PBEsol gives ZnTl2SnSb4 [I-42m] an elastic constant C33 of 58.36 GPa, an elastic constant C44 of 24.97 GPa, a Poisson's ratio (Voigt–Reuss–Hill average) of 0.302, a polycrystalline P-wave velocity of 3.158 km/s, a polycrystalline transverse sound velocity of 1.681 km/s and a Debye temperature from elastic wave velocities of 173.0 K.
PBEsol gives Ca8LiPd3 [P422, No. 89] an elastic constant C33 of 50.47 GPa, an elastic constant C44 of 10.49 GPa, a Poisson's ratio (Voigt–Reuss–Hill average) of 0.314, a polycrystalline P-wave velocity of 4.029 km/s, a polycrystalline transverse sound velocity of 2.099 km/s and a Debye temperature from elastic wave velocities of 231.2 K.
PBEsol gives CsLuSSe [R3m, No. 160] an elastic constant C33 of 93.24 GPa, an elastic constant C44 of 23.13 GPa, a Poisson's ratio (Voigt–Reuss–Hill average) of 0.255, a polycrystalline P-wave velocity of 3.557 km/s, a polycrystalline transverse sound velocity of 2.041 km/s and a Debye temperature from elastic wave velocities of 221.1 K.
HSE06 predicts that SrLaAg2Sn2 [P-3m1] has an elastic constant C33 of 48.15 GPa, an elastic constant C44 of 25.81 GPa, a Poisson's ratio (Voigt–Reuss–Hill average) of 0.250, a polycrystalline P-wave velocity of 3.541 km/s, a polycrystalline transverse sound velocity of 2.044 km/s and a Debye temperature from elastic wave velocities of 222.8 K.
PBEsol gives Cs2GeCl5Br [I4mm, No. 107] an elastic constant C33 of 16.21 GPa, an elastic constant C44 of 7.32 GPa, a Poisson's ratio (Voigt–Reuss–Hill average) of 0.267, a polycrystalline P-wave velocity of 2.311 km/s, a polycrystalline transverse sound velocity of 1.303 km/s and a Debye temperature from elastic wave velocities of 138.3 K.
PBEsol gives Ba2Mg3In [R-3m, No. 166] an elastic constant C33 of 49.25 GPa, an elastic constant C44 of 15.56 GPa, a Poisson's ratio (Voigt–Reuss–Hill average) of 0.251, a polycrystalline P-wave velocity of 3.442 km/s, a polycrystalline transverse sound velocity of 1.985 km/s and a Debye temperature from elastic wave velocities of 208.3 K.
PBEsol gives TiNb2MoN4 [P3m1, No. 156] an elastic constant C33 of 782.4 GPa, an elastic constant C44 of 231.9 GPa, a Poisson's ratio (Voigt–Reuss–Hill average) of 0.231, a polycrystalline P-wave velocity of 8.857 km/s, a polycrystalline transverse sound velocity of 5.240 km/s and a Debye temperature from elastic wave velocities of 798.0 K.
PBEsol predicts that ReAlGe [P4/nmm, No. 129] has an elastic constant C33 of 398.7 GPa, an elastic constant C44 of 176.7 GPa, a Poisson's ratio (Voigt–Reuss–Hill average) of 0.195, a polycrystalline P-wave velocity of 6.099 km/s, a polycrystalline transverse sound velocity of 3.755 km/s and a Debye temperature from elastic wave velocities of 509.1 K.
r2SCAN predicts that chalcopyrite CuGaSe2 (at 2 GPa) has an elastic constant C33 of 106.9 GPa, an elastic constant C44 of 44.77 GPa, a Poisson's ratio (Voigt–Reuss–Hill average) of 0.320, a polycrystalline P-wave velocity of 4.649 km/s, a polycrystalline transverse sound velocity of 2.393 km/s and a Debye temperature from elastic wave velocities of 287.9 K. Measurements on CuGaSe2 (chalcopyrite, I-42d) at ambient pressure find a Debye temperature of 280 K.
HSE06 predicts that La3NiAl5 [P-62m] has an elastic constant C33 of 107.1 GPa, an elastic constant C44 of 68.45 GPa, a Poisson's ratio (Voigt–Reuss–Hill average) of 0.239, a polycrystalline P-wave velocity of 5.051 km/s, a polycrystalline transverse sound velocity of 2.959 km/s and a Debye temperature from elastic wave velocities of 343.9 K.
HSE06+D3(BJ) gives Ti3S4Te2 [P3m1] an elastic constant C33 of 66.27 GPa, an elastic constant C44 of 22.96 GPa and a Poisson's ratio (Voigt–Reuss–Hill average) of 0.208.
PBEsol predicts that V3Cu2 [I4/mmm] has an elastic constant C33 of 303.5 GPa, an elastic constant C44 of 68.10 GPa, a directionally averaged bare plasma frequency of 4.072 eV, a basal-plane Drude plasma energy ħω_p of 4.488 eV, an intraband plasma energy for polarisation parallel to the c axis of 3.076 eV and a product of resistivity and electron mean free path, averaged over directions of 9.907 10⁻¹⁶ Ω m².
HSE06 predicts that TaRu2 [P6_3/mmc, No. 194] has an elastic constant C33 of 539.0 GPa, an elastic constant C44 of 73.48 GPa, a Poisson's ratio (Voigt–Reuss–Hill average) of 0.407, a polycrystalline P-wave velocity of 5.043 km/s, a polycrystalline transverse sound velocity of 1.992 km/s and a Debye temperature from elastic wave velocities of 273.8 K.
HSE06 gives BaAl2Cd2 [I4/mmm, No. 139] an elastic constant C33 of 68.92 GPa, an elastic constant C44 of 12.57 GPa, a Poisson's ratio (Voigt–Reuss–Hill average) of 0.320, a polycrystalline P-wave velocity of 3.546 km/s, a polycrystalline transverse sound velocity of 1.823 km/s and a Debye temperature from elastic wave velocities of 205.0 K.
PBEsol predicts that CaPdCuP2 [I-4m2] has an elastic constant C33 of 206.9 GPa, an elastic constant C44 of 70.14 GPa, a directionally averaged bare plasma frequency of 4.523 eV, a basal-plane Drude plasma energy ħω_p of 4.451 eV, an intraband plasma energy for polarisation parallel to the c axis of 4.664 eV and a product of resistivity and electron mean free path, averaged over directions of 18.36 10⁻¹⁶ Ω m².
PBEsol gives Y2Cu2Te [P-6m2] an elastic constant C33 of 118.3 GPa, an elastic constant C44 of 16.51 GPa, a directionally averaged bare plasma frequency of 3.272 eV, a basal-plane Drude plasma energy ħω_p of 3.706 eV, an intraband plasma energy for polarisation parallel to the c axis of 2.158 eV and a product of resistivity and electron mean free path, averaged over directions of 18.38 10⁻¹⁶ Ω m².
LDA predicts that MgNiP [P4/nmm, No. 129] has an elastic constant C33 of 215.0 GPa, an elastic constant C44 of 66.90 GPa, a Poisson's ratio (Voigt–Reuss–Hill average) of 0.285, a polycrystalline P-wave velocity of 6.615 km/s, a polycrystalline transverse sound velocity of 3.627 km/s and a Debye temperature from elastic wave velocities of 505.6 K.
LDA gives CdPbAs2 [P-4m2] an elastic constant C33 of 69.04 GPa, an elastic constant C44 of 27.34 GPa, a Poisson's ratio (Voigt–Reuss–Hill average) of 0.342, a polycrystalline P-wave velocity of 3.428 km/s, a polycrystalline transverse sound velocity of 1.679 km/s and a Debye temperature from elastic wave velocities of 184.1 K.
HSE06 gives TiPd5P [P4/mmm, No. 123] an elastic constant C33 of 287.1 GPa, an elastic constant C44 of 59.94 GPa, a Poisson's ratio (Voigt–Reuss–Hill average) of 0.367, a polycrystalline P-wave velocity of 5.193 km/s, a polycrystalline transverse sound velocity of 2.379 km/s and a Debye temperature from elastic wave velocities of 325.1 K.
LDA gives ZnNbPt2 [P4/mmm, No. 123] an elastic constant C33 of 316.8 GPa, an elastic constant C44 of 130.2 GPa, a Poisson's ratio (Voigt–Reuss–Hill average) of 0.310, a polycrystalline P-wave velocity of 4.919 km/s, a polycrystalline transverse sound velocity of 2.581 km/s and a Debye temperature from elastic wave velocities of 351.7 K.
PBEsol predicts that TiRhGe [P63/mmc] has an elastic constant C33 of 276.4 GPa, an elastic constant C44 of 37.89 GPa, a directionally averaged bare plasma frequency of 5.718 eV, a basal-plane Drude plasma energy ħω_p of 4.035 eV, an intraband plasma energy for polarisation parallel to the c axis of 8.095 eV and a product of resistivity and electron mean free path, averaged over directions of 8.404 10⁻¹⁶ Ω m².
LDA gives CdZnGe2Bi4 [I-4, No. 82] an elastic constant C33 of 60.79 GPa, an elastic constant C44 of 23.92 GPa, a Poisson's ratio (Voigt–Reuss–Hill average) of 0.323, a polycrystalline P-wave velocity of 3.020 km/s, a polycrystalline transverse sound velocity of 1.546 km/s and a Debye temperature from elastic wave velocities of 163.2 K.
PBEsol predicts that VNbC2 [I4_1/amd, No. 141] has an elastic constant C33 of 689.4 GPa, an elastic constant C44 of 173.9 GPa, a Poisson's ratio (Voigt–Reuss–Hill average) of 0.230, a polycrystalline P-wave velocity of 9.237 km/s, a polycrystalline transverse sound velocity of 5.472 km/s and a Debye temperature from elastic wave velocities of 838.2 K.
LDA predicts that K2TeI4 [I4/mmm] has an elastic constant C33 of 20.63 GPa, an elastic constant C44 of 4.15 GPa, a Poisson's ratio (Voigt–Reuss–Hill average) of 0.296, a polycrystalline P-wave velocity of 2.306 km/s, a polycrystalline transverse sound velocity of 1.242 km/s and a Debye temperature from elastic wave velocities of 120.7 K.